{"compound": "triclinic BaZnSi₃O₈", "space_group": "No. 2", "system": "at T = 300 K", "method": "DFT-r2SCAN", "a-axis phonon thermal conductivity κ_ph [W/(m·K)]": 1.4, "lattice thermal conductivity κ_l in the b direction [W/(m·K)]": 2.2, "lattice thermal conductivity along [001] [W/(m·K)]": 1.4}
{"compound": "monoclinic Bi₂W₃O₁₀(TeO₃)₂", "space_group": "No. 15", "system": "at T = 600 K", "method": "DFT-r2SCAN", "a-axis phonon thermal conductivity κ_ph [W/(m·K)]": 1.1, "lattice thermal conductivity κ_l in the b direction [W/(m·K)]": 1.1, "lattice thermal conductivity along [001] [W/(m·K)]": 0.97}
{"compound": "monoclinic CuMg₂O₃", "space_group": "No. 12", "system": "at T = 600 K", "method": "DFT-r2SCAN", "lattice component of thermal conductivity (κ_l) [W/(m·K)]": 7.7, "isotopically pure lattice thermal conductivity [W/(m·K)]": 7.8, "polycrystalline lattice thermal conductivity (100 nm grain size) [W/(m·K)]": 5.2, "phonon thermal diffusivity D_ph [mm²/s]": 1.9, "C_V [MJ/(m³ K)]": 4.10, "heat-capacity-weighted mean anharmonic linewidth relative to frequency (%)": 4.3}
{"compound": "cubic Ba₂PdZrO₆", "space_group": "No. 225", "system": "at T = 600 K", "method": "DFT-r2SCAN", "lattice component of thermal conductivity (κ_l) [W/(m·K)]": 4.3, "isotopically pure lattice thermal conductivity [W/(m·K)]": 4.3, "polycrystalline lattice thermal conductivity (100 nm grain size) [W/(m·K)]": 3.3, "phonon thermal diffusivity D_ph [mm²/s]": 1.5, "C_V [MJ/(m³ K)]": 2.84, "heat-capacity-weighted mean anharmonic linewidth relative to frequency (%)": 3.8}
{"compound": "hexagonal Na₆MnO₄", "space_group": "No. 186", "system": "at T = 300 K", "method": "r2SCAN+U", "a-axis phonon thermal conductivity κ_ph [W/(m·K)]": 1.9, "lattice thermal conductivity κ_l in the b direction [W/(m·K)]": 1.9, "lattice thermal conductivity along [001] [W/(m·K)]": 2.1}
{"compound": "tetragonal Cd₂SnGeAs₄", "space_group": "No. 82", "system": "at T = 300 K", "method": "r2SCAN+rVV10", "lattice component of thermal conductivity (κ_l) [W/(m·K)]": 6.8, "isotopically pure lattice thermal conductivity [W/(m·K)]": 6.9, "polycrystalline lattice thermal conductivity (100 nm grain size) [W/(m·K)]": 2.7, "phonon thermal diffusivity D_ph [mm²/s]": 4.6, "C_V [MJ/(m³ K)]": 1.49, "heat-capacity-weighted mean anharmonic linewidth relative to frequency (%)": 1.4}
{"compound": "Mn5CrO12", "space_group": "C2/m", "system": "at 300 K", "method": "r2SCAN+U+rVV10", "lattice component of thermal conductivity (κ_l) [W/(m·K)]": 55, "isotopically pure lattice thermal conductivity [W/(m·K)]": 55, "polycrystalline lattice thermal conductivity (100 nm grain size) [W/(m·K)]": 33, "phonon thermal diffusivity D_ph [mm²/s]": 20, "C_V [MJ/(m³ K)]": 2.73, "heat-capacity-weighted mean anharmonic linewidth relative to frequency (%)": 0.61}
{"compound": "hexagonal Gd₂OSeF₂", "space_group": "No. 176", "system": "at T = 300 K", "method": "DFT-r2SCAN", "a-axis phonon thermal conductivity κ_ph [W/(m·K)]": 2.0, "lattice thermal conductivity κ_l in the b direction [W/(m·K)]": 2.0, "lattice thermal conductivity along [001] [W/(m·K)]": 6.0}